- 4H-SiC in P63mc, hexagonal, pair made of a Sc-for-Si substitution and a Cl-for-C substitution, 4H polytype, charge -1, C1 symmetry, atom: the defect's Cl, with 3 Si and 1 Sc as neighbours: r2SCAN ω_E (stiffest axis, all other atoms clamped) 362 1/cm, single-atom vibrational frequency along the axis of intermediate stiffness with all other atoms frozen 302 1/cm, single-atom vibrational frequency in the softest direction with all other atoms frozen 245 1/cm
- 2H-WSe2, pair made of a Mo-for-W substitution and a Cl-for-Se substitution, 2H polytype, at the measured lattice, charge +1, Cs symmetry, atom: the defect's Cl, with 2 W and 1 Mo as neighbours: r2SCAN ω_E (stiffest axis, all other atoms clamped) 281 1/cm, single-atom vibrational frequency along the axis of intermediate stiffness with all other atoms frozen 272 1/cm, single-atom vibrational frequency in the softest direction with all other atoms frozen 269 1/cm
- diamond-cubic Ge in Fd-3m, S on Ge's site next to a vacancy of Ge, at the measured lattice, charge -2, C3v symmetry, atom: the defect's S, with 3 Ge as neighbours: r2SCAN (remark: a nearby empty level may soften the modes too much) ω_E (stiffest axis, all other atoms clamped) 236 1/cm, single-atom vibrational frequency along the axis of intermediate stiffness with all other atoms frozen 236 1/cm, single-atom vibrational frequency in the softest direction with all other atoms frozen 182 1/cm, Einstein wavenumber ν̃_E in the stiffest direction with the remaining atoms held fixed (supercell of 64 sites, one k-point) 238 1/cm
- zinc-blende ZnS in F-43m, interstitial H, charge -1, C2v symmetry, atom: the defect's H, with 2 Zn as neighbours: r2SCAN ω_E (stiffest axis, all other atoms clamped) 1276 1/cm, single-atom vibrational frequency along the axis of intermediate stiffness with all other atoms frozen 1073 1/cm, single-atom vibrational frequency in the softest direction with all other atoms frozen 817 1/cm